Computed values

Crystal, Method, Remark, Shortest distance to an Mo atom at the most stable adsorption site [Å], "Adsorption height at the most stable site, measured from the clean surface's topmost atom [Å]", Bader charge in the ground-state adsorption site [e], Absolute Hirshfeld spin moment of the adatom at its most stable site [Bohr magnetons]
single tungsten adatom on Mo(110) whose surface layer is a quarter Ti, r2SCAN+rVV10, the added element's arrangement is assumed, 2.42, 1.72, -0.31, 0.00